Simulation summary

At the r2SCAN+rVV10 level, the band of the antisymmetric Al-C stretch of CH3 bonded to two Al (mixed with the symmetric Al-C stretch of CH3 bonded to Al; one mode per cell) at the reacting site after the step O-SiMe3* + Al2Me6 → O-Al2Me5* + SiMe4 (earlier: SiMe3(NMe2) binds at O-H and loses NMe2 as HNMe2) on hydroxylated (101) face of α-cristobalite SiO$_{2}$ with 4.9 OH nm⁻² present as single silanols (1.6 nm² cell) (remark: the product may have lower forms) shows a bond length averaged over the stretching bonds of 2.032 Å, a Cartesian interatomic force constant along the bond of 7.2 eV/Å² and a portion of the band attributable to the stated motion of 41 %.

At the PBEsol level, the band of the Si-N stretch of NH2 bonded to Hf and Si (4 modes per cell) at the reacting site before the step N-HfCl(NH2)2* + NH3 → N-Hf(NH2)3* + HCl (earlier: HfCl4 binds at N-H and loses Cl as HCl, then NH3 replaces the grafted group's Cl with NH2, releasing HCl (twice)) on β-Si$_{3}$N$_{4}$(0001) with 6.0 NH$_{2}$/nm² and 6.0 NH/nm² (1.5 nm² cell) (remark: not checked against measurements; less sure, as it couples to atoms that were held) shows an I$_{IR}$ per cell (E ⊥ surface) of 16 km/mol.

At the r2SCAN ΔSCF level, a Zn atom (with a share of the trapped electrons; neighbours O at 1.91, 2.01 and 2.07 Å; nearest metal In at 2.54 Å; 3.07 Å from the defect) at interstitial H (charge -1; as a hydroxyl; nearest metals Zn at 2.3 Å, Zn at 2.4 Å, Zn at 2.5 Å, Zn at 2.6 Å and In at 2.8 Å) in amorphous In-Ga-Zn oxide (In:Ga:Zn = 2:1:3) (remark: not checked against measurements; a learned potential made the glass; metals trap two of the electrons, and in HSE06 such forms are almost never as stable as charge +1; includes a lasting rearrangement of the glass; without the cell's charged background, about 0.2 eV higher per unit of positive charge) shows an E$_{B}$(Zn 2p) − ⟨E$_{B}$(Zn 2p, defect-free film)⟩ of -0.04 eV.

According to HSE06, Hf on Y's site next to a vacancy of O in cubic Y2O3 (Ia-3) (charge 0, spin 1/2, on the Y site with 6 O at a mean 2.28 Å, about C1 symmetry, nucleus: O with 4 Y at 2.22 to 2.29 Å, 4.28 Å from the atom with the most spin) has a ¹⁷O isotropic hyperfine coupling constant of -13.6 MHz, a ¹⁷O anisotropic HFCC A$_{aniso}$ (A∥ = A$_{iso}$ + 2A_aniso) of -2.83 MHz, a nuclear quadrupole coupling constant of ¹⁷O of -0.80 MHz, a η of 0.52, a Voronoi spin population of the atom of 0.053 electrons and a site-projected net spin of s character (PAW sphere) of 0.002 electrons.

At the r2SCAN-D4/SMD//B3LYP-D4 level, the aqueous cleavage of the Si-O bond of Si(OH)3-OAs(OH)2 (a cluster model of arsenic-doped oxide) by HF2⁻ with NH4⁺ (3 further explicit waters, etchant at 1 mol/L, its parts already together, associative path) (remark: this method missed its lab check) shows a largest free energy barrier at 25 °C measured from the reactants or any preceding minimum of 30.8 kJ mol⁻¹ and a log10 k (Eyring, per bond, k in s⁻¹, 25 °C, 1 M preassociated etchant) of 7.4.

At the r2SCAN+rVV10 level, the reaction H(surface) + 1/2 Br2(g) → Br(surface) + 1/2 H2(g) on diamond(100)-(2×1), with one H on each dimer atom, after replacing 1.0 H per nm² by Br (1.01 nm² cell) (remark: this method missed its lab check on metals) shows an average reaction energy from zero to this coverage of 0.00 eV.

According to r2SCAN, an extra Mo atom in densified amorphous SiO2 (charge 0, mean over cells) (remark: the glass is a bond-switching model) has a Bader charge of Mo at the transition state of migration of 0.64 e, a total magnetic moment at the transition state of migration of 4 μB, a distance between Mo and the closest neighboring atom in the activated state of migration of 2.11 Å and an E$_{strain}$ of the glass (transition state of migration) of 2.70 eV.

According to HSE06-D3(BJ)//r2SCAN+rVV10, the etch step (*Ge)SiF3 + HF(g) + H2O(g) → *GeH + H2O(g) + SiF4(g) (HF breaking the last Si-Ge back bond, with H2O as the proton's relay) on slab of Ge(111) whose top-layer atoms are each capped with one H (1.25 nm² cell) (remark: its k-points omit Γ, so the gap may be too wide; other bonds change too) has a calculated electronic gap of the thin product slab (surface states included, no gas-phase products present) of 1.82 eV, a highest occupied orbital energy ε$_{HOMO}$ of the slab relative to E$_{vac}$ (post-step, any volatile product removed) of -4.87 eV and a slab LUMO energy vs. vacuum after reaction, with any gas-phase product removed of -3.05 eV.

At the ωB97M-V//ωB97X-D3(BJ) level, gaseous Co(tBu-dad)2⁻ (anion of: bis(1,4-di-tert-butyl-1,4-diazabutadiene)cobalt) (remark: spin-contaminated) shows a ground state multiplicity M of 3.

According to r2SCAN+rVV10, W(CO)$_{6}$ on 1 ML H-capped Si(110) (one H atop each top Si) (coverage 0.80 per nm², intact) has a closest nonbonded contact between adsorbate O and surface Si of 3.52 Å.

According to DD-PBE0, V_O defect in amorphous Ga-Sn-Zn oxide, Ga/Sn/Zn = 1/2/4 (remark: a learned potential made the glass; leaves out levels buried in the valence band; some of its traps are shallow in r2SCAN, and may ionise in a larger cell) has a standard deviation over sites of the occupied Kohn-Sham defect level, charge 0 of 0.38 eV.

According to TASK, a Ge dangling bond (backed by two Ge and one O) with added SH near the interface of HfO2 on Ge(001) (0.3 Å into the Ge from interface 2, the lower (001) face of Ge against HfO2) (remark: one site in one model; shallow levels aren't counted; a lower structure may be missing; a nearby site is lower; a lower state of another sort isn't counted) has a charge state of lowest formation energy over the whole Ge band gap of 0.00 e.

At the r2SCAN-D4 on a saddle from the learned potential OrbMol-v2 level, the gas-phase protolysis Ti(N(CH3)2)2Cl2 + N2H4 → Ti(N(CH3)2)2(NH2NH)Cl + HCl (remark: not checked against measurements; DFT didn't confirm this saddle) shows a saddle-point electronic energy relative to the reactant asymptote on the singlet PES (step 2 of 2) of 14.7 kJ mol⁻¹.

According to r2SCAN, a Ga atom (bonded to 4 O; 3.48 Å from the defect) at an O vacancy (charge 0; the missing O was bonded to 1 In and 2 Ga; nearest metals Ga at 1.6 Å, Ga at 1.6 Å, In at 2.3 Å, Ga at 3.5 Å and Ga at 3.8 Å) in amorphous 2:3:1 indium-gallium-zinc oxide (remark: such values missed their lab check; a learned potential made the glass) has a ⁷¹Ga QCC (C_Q) of 9.4 MHz and a quadrupole asymmetry parameter η of 0.41.

According to r2SCAN+rVV10 on rev-vdW-DF2 geometries, an ordered monolayer of the carboxylic acid C12H24O2 (R-COOH → RCOO* + H*, R = undecyl, H* on a surface anion) on clean GaN(10$\bar{1}$0) surface (remark: not checked against measurements; a small difference, which magnifies errors) has an energy change per molecule added on taking the packing density from 2.43 to 3.04 per nm² (negative if energy is released) of -4.4 eV and an energy change per molecule added on taking the packing density from 3.04 to 4.06 per nm² (negative if energy is released) of -3.2 eV.

At the HISS level, C on O's site with added H near the interface of amorphous Al2O3 on bixbyite In2O3(001) (2.5 Å into the bixbyite In2O3 from interface 1) (remark: one site in one model; the passivant doesn't stay bonded at the defect; includes a wider rearrangement of the stack; an unsure charge correction; its depth differs with its charge; the same calculation in HSE06 missed its lab check) shows a charge-transition level (+7/+3) above the valence band edge of bixbyite In$_{2}$O$_{3}$ of 3.02 eV.

According to a mean-field microkinetic model on RPBE//rev-vdW-DF2 (worse than guessing on published processes), Ni thermal ALD on the Ni(111) surface with Ni(acac)2 as the precursor and CH$_{3}$CH(CH$_{3}$)OH as the co-reactant (doses: 10 Pa for 2 s then 100 Pa for 10 s, with 5 s purges, acac: acetylacetonate) (remark: this model missed its lab check; the model has no sink for the precursor's carbon, so any that stays limits growth; no growth of Ni; that may be false, as this functional puts deposition too far uphill) has a net Ni GPC at 100 °C of 0.00 atoms/nm², a net Ni GPC at 200 °C of 0.00 atoms/nm², a net Ni GPC at 300 °C of 0.00 atoms/nm² and a net Ni GPC at 400 °C of 0.00 atoms/nm².

At the PBEsol on HSE06 geometries level, a complex of Be substituting for B and Al substituting for B (BeB–AlB) in h-boron nitride (at the measured lattice, charge +1, spin 1, about C1 symmetry) shows an integrated spin density summed over all Al sites of 0.01 electrons, an integrated spin density summed over all B sites of 0.03 electrons, an integrated spin density summed over all Be sites of 0.01 electrons and an integrated spin density summed over all N sites of 1.96 electrons.

At the ωB97M-V//ωB97X-D3(BJ) level, the gas-phase protolysis Si(CH3)3(N(CH3)2) + HBr → SiBr(CH3)3 + HN(CH3)2 shows a heat of reaction ΔH at 298 K of -51.0 kJ mol⁻¹, a reaction Gibbs energy Δ$_{r}$G at 100 °C and 1 bar of -56.9 kJ mol⁻¹, a reaction Gibbs energy Δ$_{r}$G at 200 °C and 1 bar of -58.8 kJ mol⁻¹, a reaction Gibbs energy Δ$_{r}$G at 300 °C and 1 bar of -60.6 kJ mol⁻¹ and a reaction Gibbs energy Δ$_{r}$G at 400 °C and 1 bar of -62.3 kJ mol⁻¹.

At the PBEsol on rescaled r2SCAN geometries level, O migration by the interstitial mechanism in NbC (Fm-3m) (at rest O takes a site of C and pushes that atom out) (remark: not checked against measurements; reaching this path from the most stable site may cost more) shows an activation barrier for 3D migration neglecting zero-point vibrational energy of 1.39 eV and a 3D diffusion barrier with r2SCAN zero-point correction of 1.41 eV.

At the binary-encounter-Bethe (BEB) theory on G0W0 levels//ωB97X-D3(BJ) level, gaseous MoCl4(PMe3)2 (name: tetrachlorobis(trimethylphosphine)molybdenum) (remark: not checked against measurements) shows a total electron ionization cross section at 70 eV of 48.7 Å², a total electron ionization cross section at 100 eV of 46.2 Å², a total electron ionization cross section at 200 eV of 35.4 Å², a total electron ionization cross section at 500 eV of 20.2 Å² and a total electron ionization cross section at 1000 eV of 12.1 Å².

At the HSE06 level, a complex of Zn substituting for Ga and S substituting for O (ZnGa–SO) in β-gallium oxide (in its lowest form at each charge) (remark: its two charges lie on unlike sites or axes; not checked against measurements) shows an ε(+3/+1) − E$_{VBM}$ at ΔV/V = -1.5% (hydrostatic) of 1.673 eV, an ε(+3/+1) − E$_{VBM}$ at ΔV/V = +1.5% (hydrostatic) of 1.803 eV, a Fermi level above E$_{V}$ at which the stable charge state changes between +3 and +1, with -2% biaxial strain in the (001) plane of 1.781 eV, a Fermi level above E$_{V}$ at which the stable charge state changes between +3 and +1, with +2% biaxial strain in the (001) plane of 1.637 eV, an ε(+3/+1) − E$_{VBM}$ under [100] uniaxial stress at -1% strain of 1.766 eV and an ε(+3/+1) − E$_{VBM}$ under [100] uniaxial stress at +1% strain of 1.706 eV.

At the ωB97X-D3(BJ) level, the gas-phase oxidative addition IrCp + NH3 → IrH(NH2)Cp shows a molar activation entropy from infinitely separated reactants along the singlet reaction path at 1 bar and 298 K of -166.8 J/(mol K) and a change in zero-point energy on going from the free reactants to the singlet transition state of 0.2 kJ mol⁻¹.

According to PBEsol, tetragonal niobium trialuminide (NbAl$_{3}$) (I4/mmm, No. 139) (D022 structure, under a constant hydrostatic tension of 2 GPa, in tension along [001], other stresses relaxed, stress and strain counted from the hydrostatic state) (remark: not checked against measurements; in r2SCAN an instability sets in before the peak) has a theoretical tensile strength, taken at the first true-stress peak of 29.3 GPa and an engineering tensile strain at peak stress of 25 %.

At the r2SCAN-D4/SMD//B3LYP-D4 with no outer waters level, [Cu(H$_{2}$O)$_{4}$]⁺(aq) + C$_{7}$H$_{3}$NO$_{4}$²⁻(aq) ⇌ [Cu(C$_{7}$H$_{3}$NO$_{4}$)(H$_{2}$O)]⁻(aq) + 3 H$_{2}$O (ligand, in any protonation state: dipicolinate) (remark: the same calculation in ωB97M-V/SMD missed its lab check; the method's mean absolute error on like measurements is 10.1 log units) shows a log K for binding at 25 °C of 16.1.

At the rev-vdW-DF2//r2SCAN+rVV10 level, the reaction Zr* + 4 F* + 2 H2(g) → Zr vacancy + ZrH2F2(g) + 2 HF(g) at a top Zr atom (originally bonded to 6 F) on ZrF$_{4}$ in the amorphous phase (1.39 nm² cell) (remark: r2SCAN+rVV10 missed its lab check on which materials etch; one site of one small amorphous model) shows an energy of the overall reaction per atom removed of 6.94 eV.

According to r2SCAN+rVV10//rev-vdW-DF2, the reaction Ni(CH2CHCH2)(Cp)* → Ni(cyclo[CCHCHCHCH])(CH2CHCH2)* + H* on Ni/Si-terminated NiSi(111) precovered with 2.6 N(CH3)2 per nm² (1.16 nm² cell) (remark: the same calculation in rev-vdW-DF2 missed its lab check on clean surfaces' barriers; the barrier may be too high, as the path starts above the reactants' lowest state; the layer rearranges into a higher form than its reference, and a lower one may exist; it binds differently on the clean surface) has a transition-state destabilisation relative to the clean surface, both energies referenced to the gas (positive = less stable) of 0.57 eV.

According to r2SCAN, O vacancy near the amorphous HfO$_{2}$/amorphous SiO$_{2}$ interface (2.7 Å into the amorphous HfO2 from interface 1) (remark: one site in one model; includes a wider rearrangement of the stack; a lower structure may be missing; the same calculation in HSE06 missed its lab check) has an ε(+2/+1) − E$_{VBM}$, a-HfO$_{2}$ of 3.29 eV.

At the r2SCAN level, oxygen interstitial near the heterointerface of an amorphous ZrO$_{2}$ film on amorphous SiO$_{2}$ (0.8 Å into the amorphous ZrO2 from interface 1, bonded to 2 O at charge +2, bonded to 3 Zr at charge -2) (remark: one site in one model; a metastable level in HSE06; the defect moves or rebonds away from this site; not converged with the cell's size; its depth differs with its charge; the same calculation in HSE06 missed its lab check) shows an ε(0/-1) − E$_{VBM}$, a-ZrO$_{2}$ of 1.30 eV and an ε(-1/-2) − E$_{VBM}$, a-ZrO$_{2}$ of 0.53 eV.

At the HSE06 level, F on N's site with added H near the interface of Al2O3 on GaN(0001) (4.7 Å into the GaN from interface 1, the Ga face, (0001), of GaN against Al2O3) (remark: one site in one model; its depth differs with its charge; this method missed its lab check) shows a (+3/+1) charge transition level above the VBM of GaN of 1.38 eV.

At the r2SCAN level, an O atom (bonded to 4 Zn at 1.89 to 2.02 Å) in amorphous In-Zn oxide (In:Zn = 1:3) (defect-free, quenched sample 6) (remark: such values missed their lab check; a learned potential made the glass) shows a NQCC C_Q for ¹⁷O of -2.61 MHz and a quadrupole asymmetry parameter η of 0.36.

At the RPBE level, a single Ta adatom on clean RuAl(110) (unreacted with the surface) (remark: the same calculation in r2SCAN+rVV10 missed its lab check) shows a binding energy relative to the free atom (positive = bound) of 6.72 eV.